First-principles data

With PBE, we obtain for NiO₆Sc₂Ti (R3, #146) a net spin moment of 0.00 μB per atom.
Calculations on LiNbNi₂O₆ (R3, #146) with r2SCAN yield a calculated bandgap of 0.64 eV.
With r²SCAN+rVV10, we obtain for CsNO₂ (cesium nitrite) (P3₁21, #152) an average volume per atom of 19.9 Å^3/atom.
Calculations on NSc₃Si (Pm3̄m, #221) with PBE yield an average volume per atom of 16.4 Å^3/atom.
Calculations on Tl2SiF6 (Fm-3m) with r²SCAN0 yield a formation energy from the elements of -2.96 eV per atom.
Calculations on CaEuO₂ (R3̄m, #166) with PBE yield a formation energy from the elements of -2.84 eV per atom.
With an optimally tuned hybrid (PBE-based, with a spin-orbit correction), we obtain for KIF4 (I4/mcm) a calculated difference between the minimum direct gap and the fundamental gap with the optimally tuned hybrid functional of 0.01 eV.
With r2SCAN, we obtain for CuFeKS₃Tl (P2/c, #13) an average volume per atom of 27.7 Å^3/atom.